Calculated properties

InGaZnO4 in a low-density amorphous state at 5.53 g/cm³, Ga atom (bonded to 4 O; 2.50 Å from the defect) at interstitial H (charge +1; as a hydroxyl; nearest metals Zn at 2.3 Å, Ga at 2.5 Å, In at 2.6 Å, Zn at 2.8 Å and In at 2.9 Å) by DFT-r2SCAN (remark: not checked against measurements; a learned potential made the glass; without the cell's charged background, about 0.2 eV higher per unit of positive charge; with the core hole its sign may differ) -> initial-state Ga 1s core-level binding energy shift relative to the Ga average in the defect-free film -0.12 eV, initial-state ΔBE(Ga 1s) vs. the same atom without the defect 0.18 eV